Computed values

Task: estimate the PBEsol ΔSCF on r2SCAN geometries result for the mean line of the regular Ta atoms inside the electrode in a stack of TaN(001)–amorphous HfO2–TaN(001) junction with O added at an areal density of 4.8 nm⁻² (remark: one small model of the interface; the stack has a lower, rebuilt form).
Answer: Ta 4f binding-energy shift from gaseous TaF5 (Fermi-level reference for the solid, vacuum-level reference for the gas) -11.39 eV